Calculated properties

formula; theory; remark; thermochemical threshold E_th(0 K) [eV]
Cl⁺ fragment ion production via e⁻ + MoCl₂ → MoCl + Cl⁺ + 2e⁻ in the gas phase; CCSD(T)//ωB97X-D3(BJ); not checked against measurements; 16.82
dipolar dissociation (DD) channel e⁻ + IrH(PF₃) → [PF₃]⁻ + [IrH]⁺ + e⁻ (gas phase); CCSD(T)//ωB97X-D3(BJ); "not checked against measurements; includes a large, rough spin-orbit shift"; 11.62
CF₂Br⁺ formation from gas-phase CF₃Br (e⁻ + CF₃Br → CF₂Br⁺ + F + 2e⁻); PBE0-D3(BJ)//ωB97X-D3(BJ); -; 13.45
gas-phase dissociative ionization e⁻ + GeMeBr2 → GeMeBr + Br⁺ + 2 e⁻; r²SCAN-D4//ωB97X-D3(BJ); not checked against measurements; 14.12
gas-phase dissociative electron attachment e⁻ + TeH(tBu) → Te(tBu)⁻ + H; CCSD(T)//ωB97X-D3(BJ); not checked against measurements; 0.90
gas-phase dissociative ionization e⁻ + SiEtCl2 → SiCl2 + C2H5⁺ + 2 e⁻; ωB97M-V//ωB97X-D3(BJ); not checked against measurements; 9.75
gas-phase dissociative ionization e⁻ + MoO(OMe) → Mo(OMe) + O⁺ + 2 e⁻; r²SCAN-D4//ωB97X-D3(BJ); not checked against measurements; 20.46
gas-phase dissociative electron attachment e⁻ + AlCl2(NHMe) → AlCl2 + NHMe⁻; PBE0-D3(BJ)//ωB97X-D3(BJ); not checked against measurements; 3.77
dipolar dissociation (DD) channel e⁻ + SbH₂(NH₂) → [NH₂]⁻ + [SbH₂]⁺ + e⁻ (gas phase); PBE0-D3(BJ)//ωB97X-D3(BJ); not checked against measurements; 10.67
gas-phase dissociative ionization e⁻ + GaMe2(OH2) → GaMe2⁺ + H2O + 2 e⁻; ωB97M-V//ωB97X-D3(BJ); not checked against measurements; 6.18
gas-phase electron-impact dissociative ionization e + Fe(CO)(NO)₂ → Fe(CO)(NO)⁺ + NO + 2e; ωB97M-V//ωB97X-D3(BJ); "not checked against measurements; spin-contaminated; a ground state's spin is unsure"; 8.94
gas-phase dissociative electron attachment e⁻ + SbH2(OEt) → SbH2 + OEt⁻; B2GP-PLYP-D3(BJ)//ωB97X-D3(BJ); not checked against measurements; 1.15
gas-phase dissociative electron attachment e⁻ + Si(nPr)(OMe)2 → Si(OMe)2 + nPr⁻; r²SCAN-D4//ωB97X-D3(BJ); not checked against measurements; 1.84
dipolar dissociation (DD) channel e⁻ + Pd(OAc)₂ → [OAc]⁻ + [Pd(OAc)]⁺ + e⁻ (gas phase); r²SCAN-D4//ωB97X-D3(BJ); not checked against measurements; 9.01
the gas-phase dissociative ionization e⁻ + SiH3(CF3) → SiH3 + CF3⁺ + 2 e⁻; PBE0-D3(BJ)//ωB97X-D3(BJ); not checked against measurements; 12.49
gas-phase dissociative electron attachment e⁻ + AlEtCl → AlEt + Cl⁻; CCSD(T)//ωB97X-D3(BJ); not checked against measurements; 0.08